Calculated properties

β-Si3N4(0001) surface with 6.0 NH2 and 6.0 NH groups per nm², C atom (bonded to 3 H and Ga; one of 3 alike) of intact adsorbed GaMe3, coverage 0.67 × 10¹⁴ cm⁻² by PBEsol ΔSCF on r2SCAN+rVV10 geometries (remark: its lab check passed, but had no case like this) → C 1s core-level binding energy (CLBE, from the surface's pre-adsorption vacuum level, aligned to one measured peak) 287.27 eV
OH-terminated amorphous SiO2 (4.1 OH nm⁻²), C atom (in a molecule with no bond to the surface; bonded to 3 F and C) of intact adsorbed CF3COOH, coverage 0.69 × 10¹⁴ cm⁻² by HSE06 ΔSCF on r2SCAN+rVV10 geometries (remark: its lab check passed, but had no case like this; one small patch, and a learned potential made the glass; the surface is metastable, as it has a lower form) → C 1s core-level binding energy (CLBE, from the surface's pre-adsorption vacuum level, aligned to one measured peak) 298.52 eV
gaseous tetrakis(tert-butoxo)zirconium (Zr(OtBu)4), C atom (bonded to 3 H and C; one of 12 alike), molecule in isolation by HSE06 ΔSCF on r2SCAN+rVV10 geometries (remark: its lab check passed, but lacked some of these elements) → C 1s ionization potential (IP, relative to vacuum, aligned to one experimental line) 290.04 eV, XPS chemical shift of C 1s vs. C bonded to 4 H in CH4(g) -0.80 eV
pristine Mo(110), C atom (bonded to 2 C and F, and to 2 Mo of the surface) of intact adsorbed hexafluorobutadiene, coverage 0.89 × 10¹⁴ cm⁻² by PBEsol ΔSCF on r2SCAN+rVV10 geometries (remark: its lab check passed, but had no case like this; at best metastable, as a reacted form is lower) → binding energy E_b of the carbon 1s level with respect to the Fermi energy after calibration to one experimental line 286.01 eV
Si0.5Ge0.5(100)-(2×1), with one H on each dimer atom, C atom (in C2H5; bonded to 2 H and C, and to Si of the surface) of reacted AlEt3 (split into C4H10Al (on Ge) and C2H5 (on Si)), coverage 0.82 per nm² by HSE06 ΔSCF on r2SCAN+rVV10 geometries (remark: its lab check passed, but had no case like this; one random arrangement of the alloy; other products may be lower) → C 1s core-level binding energy (CLBE, from the surface's pre-adsorption vacuum level, aligned to one measured peak) 289.51 eV
pristine Cu(111), C atom (bonded to 3 H and O) of intact adsorbed SiMe3(OMe), coverage 1.14 × 10¹⁴ cm⁻² by RPBE ΔSCF on r2SCAN+rVV10 geometries (remark: its lab check passed, but had no case like this) → binding energy E_b of the carbon 1s level with respect to the Fermi energy after calibration to one experimental line 286.14 eV
nitrided 4H-SiC/SiO2 stack with (0001) and (000-1) interfaces, mean line of the regular C atoms inside the 4H-SiC in a stack by PBEsol ΔSCF on HSE06 geometries (remark: one small model of the interface) → binding-energy separation between the C 1s core level and the 4H-SiC VBM (calibrated with one measured line) 282.26 eV
Ru(0001), with a quarter layer of O in hcp hollows (2×2), C atom (bonded to O, and to Ru of the surface) of intact adsorbed CO, coverage 0.99 per nm² by PBEsol ΔSCF on r2SCAN+rVV10 geometries → binding energy E_b of the carbon 1s level with respect to the Fermi energy after calibration to one experimental line 285.64 eV
OH-terminated amorphous Al2O3 (7.2 OH nm⁻²), C atom (bonded to 3 H and Si; one of 3 alike) of intact adsorbed SiMe3(OH), coverage 0.90 × 10¹⁴ cm⁻² by PBEsol ΔSCF on r2SCAN+rVV10 geometries (remark: its lab check passed, but had no case like this; one small patch, and a learned potential made the glass; the surface is metastable, as it has a lower form) → C 1s core-level binding energy (CLBE, from the surface's pre-adsorption vacuum level, aligned to one measured peak) 290.10 eV
fluorinated monoclinic HfO2(-111), with 18.3 F per nm², C atom (bonded to H and 2 C; one of 3 alike) of intact adsorbed pyridine, coverage 0.76 per nm² by HSE06 ΔSCF on r2SCAN+rVV10 geometries (remark: its lab check passed, but had no case like this; the surface is metastable, as it has a lower form; a bond of the surface opens) → C 1s core-level binding energy (CLBE, from the surface's pre-adsorption vacuum level, aligned to one measured peak) 291.45 eV
clean Si(100)-p(2×2) surface with asymmetric dimers, C atom (bonded to H, 2 C and Zr; one of 5 alike) of intact adsorbed ZrCp(NMe2)3, coverage 0.85 × 10¹⁴ cm⁻² by HSE06 ΔSCF on r2SCAN+rVV10 geometries (remark: its lab check passed, but had no case like this; partly dissociated, with a bond stretched by over 18%; less sure, as electrons probably drifted into a level that the hole pulls down) → C 1s core-level binding energy (CLBE, from the surface's pre-adsorption vacuum level, aligned to one measured peak) 290.40 eV
clean TiN(100) surface, C atom (bonded to 2 C and N) of intact adsorbed aniline, coverage 0.86 × 10¹⁴ cm⁻² by r2SCAN ΔSCF on r2SCAN+rVV10 geometries (remark: its lab check passed, but had no case like this) → binding energy E_b of the carbon 1s level with respect to the Fermi energy after calibration to one experimental line 286.18 eV